Simulation summary

crystal	symmetry	functional	result
PuGa4	Imma	DFT-r2SCAN	average Bader volume per Pu atom 21.4 Å3; average Bader volume per Ga atom 18.2 Å3
CuGaZrSe3	Cmcm	DFT-r2SCAN	hole effective mass along [100] 0.33 mₑ; hole effective mass along [010] 0.63 mₑ; hole eff. mass (c direction) 0.74 mₑ
Rb2Mg3O4	C2/c	DFT-r2SCAN	electron effective mass 0.39 mₑ
ZrRu3Ga2	P-3m1	DFT-r2SCAN	σ_abs/V for a small spherical nanoparticle in water at λ = 400–700 nm 9.7 μm²/μm³; σ_abs/V for a small spherical nanoparticle in water at λ = 700–1350 nm 6.2 μm²/μm³
ScHfRuAl	P4mm	DFT-r2SCAN	free-carrier plasma frequency 2.29 eV; Fermi-surface rms average of v_F 3.22 ×10⁵ m/s; bulk resistivity × electron mean free path 36.0 ×10⁻¹⁶ Ω m²; plasma frequency along the direction where it is lowest 1.95 eV; largest principal plasma frequency 2.85 eV; ρλ along the most favorable axis 23.2 ×10⁻¹⁶ Ω m²
Ni21In2P6	Fm-3m	DFT-r2SCAN	electronic density of states at the Fermi level N(E_F) 0.39 per eV per atom
C10H6OS2	P2_12_12_1	r2SCAN+rVV10	density-of-states mass of conduction electrons 9.5 mₑ; effective density of states for electrons at room temperature 7.3e+20 cm⁻³; CB1–CB2 separation 0.00 eV; hole effective mass m_h* 39 mₑ; valence band DOS mass 18 mₑ; effective density of states for holes at room temperature 1.9e+21 cm⁻³
C15 LuAl2	-	DFT-r2SCAN	CIELAB lightness 85; CIELAB a* -3; CIE 1976 b* coordinate 2; chroma in the CIE L*a*b* colour space 3